Computed values

According to HSE, BaCa3O4 (Cmmm) has an elastic-constant Debye temperature TD of 496.6 K.
According to r²SCAN, Ag2Sn (Cmcm, no. 63) (fixed Ag2Al cell) has an elastic-constant Debye temperature TD of 259.1 K.